DFT (LDA) gives neutral Vac_Ba in rocksalt BaTe [Fm-3m, #225] (periodic cell with 32 atoms) an average outward relaxation of the first-neighbor shell around the defect of 0.080 Å and a displacement d_max of the most displaced host atom of 0.080 Å.

DFT (r2SCAN) predicts that neutral Vac_F (site 3 of 4) in CdMg3F8 [P2/m, #10] (periodic cell with 24 atoms) has an average outward relaxation of the first-neighbor shell around the defect of 0.001 Å and a displacement d_max of the most displaced host atom of 2.681 Å.

DFT-PBEsol gives neutral C_N (site 5 of 5) in Zr8C3N5 [P1, #1] (periodic cell with 32 atoms) an average outward relaxation of the first-neighbor shell around the defect of -0.004 Å and a displacement d_max of the most displaced host atom of 0.016 Å.

DFT-PBE predicts that neutral Ti_W in VTiW2O8 [Immm, #71] (periodic cell with 36 atoms) (remark: not the ground state) has an average outward relaxation of the first-neighbor shell around the defect of 0.009 Å and a displacement d_max of the most displaced host atom of 0.137 Å.

DFT (r2SCAN) predicts that neutral Vac_Ca in hexagonal Laves phase Mg2Ca (periodic cell with 36 atoms) has an average outward relaxation of the first-neighbor shell around the defect of 0.009 Å and a displacement d_max of the most displaced host atom of 0.127 Å.

rev-vdW-DF2 predicts that a neutral Te vacancy (site 1 of 3) in WMoSeTe3 [P3m1] (24-atom cell) has an average outward relaxation of the first-neighbor shell around the defect of -0.189 Å and a displacement d_max of the most displaced host atom of 0.236 Å.

DFT-PBEsol gives neutral Vac_N (site 3 of 6) in Al2InN3 [P3m1, #156] (periodic cell with 36 atoms) an average outward relaxation of the first-neighbor shell around the defect of -0.115 Å and a displacement d_max of the most displaced host atom of 0.179 Å.

PBE+D3(BJ) gives a neutral S vacancy in WMoS2Te2 [P-6m2] (24-atom cell) an average outward relaxation of the first-neighbor shell around the defect of -0.018 Å and a displacement d_max of the most displaced host atom of 0.040 Å.

DFT-PBEsol gives neutral Te_S (site 2 of 6) in Zn7HgS6Te2 [P3m1, #156] (periodic cell with 48 atoms) an average outward relaxation of the first-neighbor shell around the defect of 0.213 Å and a displacement d_max of the most displaced host atom of 0.216 Å.

DFT-PBEsol predicts that neutral Vac_Al (site 2 of 2) in AlGa3As4 [Pm, #6] (periodic cell with 32 atoms) has an average outward relaxation of the first-neighbor shell around the defect of -0.235 Å and a displacement d_max of the most displaced host atom of 0.280 Å.

DFT-PBEsol predicts that neutral Vac_P (site 1 of 2) in Al5P2As3 [Cm, #8] (periodic cell with 30 atoms) has an average outward relaxation of the first-neighbor shell around the defect of -0.230 Å and a displacement d_max of the most displaced host atom of 0.541 Å.

DFT-PBEsol gives neutral Ta_Nb in NbTaC2 [P4/mmm, #123] (periodic cell with 32 atoms) an average outward relaxation of the first-neighbor shell around the defect of -0.013 Å and a displacement d_max of the most displaced host atom of 0.013 Å.